First-principles data

| Crystal | Space group | Method | Result |
|---|---|---|---|
| BaSrC₃ | P1̄, No. 2 | r2SCAN+rVV10 | total magnetic moment per atom 0.00 μB per atom |
| kagome FeSn | - | DFT-r2SCAN | crystal density 7.89 g/cc; E_coh per atom 3.89 eV per atom; N(EF) 0.446 per eV per atom |